Calculated properties

- amorphous HfO₂ with 6.7 OH per 100 Å² of surface, H2O adsorbed on a full inhibitor layer of pivalic acid (bound by tBuCOOH + OH* → C5H9O2* + H2O; 3.3 per nm²), 1.19 nm² cell: transition-state theory on r2SCAN+rVV10 (remark: this method missed its lab check on layers' densities and losses; includes a rearrangement of the surface; one patch of a glass that a learned potential made) Arrhenius activation energy of molecular desorption at 250 °C 0.88 eV, log10 of the prefactor of molecular desorption in s⁻¹ at 250 °C 16.7, log10(k_des/s⁻¹) for molecular desorption at 150 °C 6.3, log10(k_des/s⁻¹) for molecular desorption at 250 °C 8.3, log10(k_des/s⁻¹) for molecular desorption at 350 °C 9.6, log10(k_des/s⁻¹) for molecular desorption at 450 °C 10.6
- Ru (0001), bare, tris(acetylacetonato)ruthenium adsorbed on a full inhibitor layer of butanethiol (bound by BuSH → C4H9S* + ½ H2; 5.7 per nm²), less one molecule per cell,, 1.57 nm² cell: transition-state theory on r2SCAN+rVV10 (remark: not checked against measurements; with estimated vibrations) Arrhenius activation energy of molecular desorption at 250 °C 0.79 eV, log10 of the prefactor of molecular desorption in s⁻¹ at 250 °C 19.6, log10(k_des/s⁻¹) for molecular desorption at 150 °C 10.1, log10(k_des/s⁻¹) for molecular desorption at 250 °C 11.9
- W (110), bare, bis(cyclopentadienyl)dihydridomolybdenum adsorbed on a full inhibitor layer of butanethiol (bound by BuSH → C4H9S* + ½ H2; 6.1 per nm²), less one molecule per cell,, 1.48 nm² cell: transition-state theory on r2SCAN+rVV10 (remark: not checked against measurements; the reference layer relaxed to a lower form; with estimated vibrations) Arrhenius activation energy of molecular desorption at 250 °C 0.46 eV, log10 of the prefactor of molecular desorption in s⁻¹ at 250 °C 17.0, log10(k_des/s⁻¹) for molecular desorption at 150 °C 11.6, log10(k_des/s⁻¹) for molecular desorption at 250 °C 12.6
- α-cristobalite SiO2(101) with 4.9 single silanols per nm², bis(cyclopentadienyl)ruthenium adsorbed, 1.63 nm² cell: transition-state theory on rev-vdW-DF2//r2SCAN+rVV10 (remark: not checked against measurements) Arrhenius activation energy of molecular desorption at 250 °C 0.57 eV, log10(k_des/s⁻¹) for molecular desorption at 150 °C 9.7, log10(k_des/s⁻¹) for molecular desorption at 250 °C 11.1, log10(k_des/s⁻¹) for molecular desorption at 350 °C 11.9, log10(k_des/s⁻¹) for molecular desorption at 450 °C 12.5
- TiN(111), with a full layer of NH in the places of the next N, tetrakis(ethylmethylamido)hafnium adsorbed, 1.47 nm² cell: transition-state theory on optB88-vdW//r2SCAN+rVV10 (remark: not checked against measurements) Arrhenius activation energy of molecular desorption at 250 °C 1.07 eV, log10(k_des/s⁻¹) for molecular desorption at 150 °C 7.0, log10(k_des/s⁻¹) for molecular desorption at 250 °C 9.5, log10(k_des/s⁻¹) for molecular desorption at 350 °C 11.1, log10(k_des/s⁻¹) for molecular desorption at 450 °C 12.3